Computed values

Calculations on Fe6Ga2Al intermetallic [C2/m] with PBEsol yield a heat of formation of -0.14 eV/atom. Calculations on HgCd2S2Se [I4mm] with PBEsol yield a heat of formation of -0.34 eV/atom. Calculations on Pb2Hg2Se3Te [P3m1] with r2SCAN (remark: doubtful: it includes the strain energy of another functional's geometry) yield a heat of formation of -0.41 eV/atom. With r2SCAN+rVV10, we obtain for WTiTe4 [Cm] a heat of formation of -0.35 eV/atom.